DFT results

formula & method & remark & log10 of the tunnelling current at breakdown [A/cm²] \\
\hline
1 µm, 1×10¹⁵ cm⁻³ doped Al2AsP layer & VASP (mBJ) & an upper limit & -20 \\
1.5 µm, 1×10¹⁵ cm⁻³ doped Ga4AsP3 layer & band-to-band tunnelling in the simulated diode, from HSE06-matched PBE bands & an upper limit & -20 \\
10 µm of 3C-GaN, doped to 8e15 cm⁻³ & Band-to-band tunnelling model with HSE06 gap and PBE momentum matrix elements & - & -19.9 \\
3C-SiC (20 µm thick, doping 5e15 cm⁻³) & Quantum ESPRESSO (PBE) & an upper limit & -20 \\